{"formula": "PH3Cl2", "sg": "R3m, no. 160", "xc": "r2SCAN+D4", "density [g/cm³]": 1.77, "energy above competing phases [meV/atom]": 10}
{"formula": "OsTaTe4", "sg": "C2/m", "xc": "r2SCAN+rVV10", "density [g/cm³]": 9.19, "energy above competing phases [meV/atom]": 12, "cohesive energy [eV/atom]": 4.77, "states at Fermi level [per eV per atom]": 0.38}